DFT results

Within rev-vdW-DF2, Hf-site S in free-standing 1T-HfS2 single layer is found to have a favored charge state with the Fermi energy at the gap centre of 0.00 e.
Within rev-vdW-DF2, Se-site F in free-standing 1T-ZrSe2 single layer is found to have a favored charge state with the Fermi energy at the gap centre of 1 e.
Within rev-vdW-DF2, Te adsorbed on free-standing single-layer 2H-MoS2 is found to have a favored charge state with the Fermi energy at the gap centre of 0.00 e.
Se_int inside the layer in free-standing InSe monolayer was studied in dielectric-dependent range-separated hybrid r2SCAN (remark: a charge is only barely stable), where its favored charge state with the Fermi energy at the gap centre equals 0.00 e, its upper end of the range of stable charges equals 2 e and its lower end of the range of stable charges equals 0.00 e.
Within rev-vdW-DF2, the Cl-adatom defect on free-standing monolayer PdSe2 in the pentagonal phase is found to have a favored charge state with the Fermi energy at the gap centre of 0.00 e.
S-site O in free-standing 1T-SnS2 single layer was studied in r2SCAN+rVV10, where its favored charge state with the Fermi energy at the gap centre equals 0.00 e.
Nb on Mo's site beside a vacancy of Se in free-standing monolayer 2H-MoSe2 was studied in DFT-HSE06, where its favored charge state with the Fermi energy at the gap centre equals -1 e, its upper end of the range of stable charges equals 0.00 e and its lower end of the range of stable charges equals -1 e.
Se_ads on free-standing monolayer puckered SnSe was studied in DFT-HSE06, where its favored charge state with the Fermi energy at the gap centre equals 0.00 e, its upper end of the range of stable charges equals 0.00 e and its lower end of the range of stable charges equals -2 e.
substitutional chlorine on the sulfur sublattice of a suspended 2H-WS2 monolayer at 2% compressive biaxial strain was studied in rev-vdW-DF2, where its favored charge state with the Fermi energy at the gap centre equals 1 e.
Within dielectric-dependent range-separated hybrid r2SCAN, an Co atom at an interstitial site inside a suspended 2H-WSe2 monolayer is found to have a favored charge state with the Fermi energy at the gap centre of 0.00 e, an upper end of the range of stable charges of 1 e and a lower end of the range of stable charges of -1 e.
Within DFT-HSE06, single Cl adatom on a freestanding 1T-SnSe2 monolayer is found to have a favored charge state with the Fermi energy at the gap centre of 1 e, an upper end of the range of stable charges of 1 e and a lower end of the range of stable charges of -1 e.
Within DFT-HSE06, Se_int inside the layer in free-standing Janus WSSe monolayer (2H phase) is found to have a favored charge state with the Fermi energy at the gap centre of 0.00 e, an upper end of the range of stable charges of 1 e and a lower end of the range of stable charges of 0.00 e.